Calculated properties

PBEsol energies in the five-frequency model predicts that Sb in a dilute Cu–Sb alloy at 380 °C and −1.5 GPa (remark: positive pressure is hydrostatic tension) has an activation energy of the solute's diffusion of 1.80 eV.
PBEsol energies in the five-frequency model gives Sb-doped Ag (dilute limit, 280 °C) an activation energy of the solute's diffusion of 1.58 eV.
PBEsol energies in the five-frequency model gives Tl in a dilute Cu–Tl alloy at 425 °C and +0.7 GPa (remark: positive pressure is hydrostatic tension) an activation energy of the solute's diffusion of 1.75 eV.
PBEsol energies in the five-frequency model gives Cd in a dilute Cu–Cd alloy at 385 °C and −1.5 GPa (remark: positive pressure is hydrostatic tension) an activation energy of the solute's diffusion of 2.04 eV.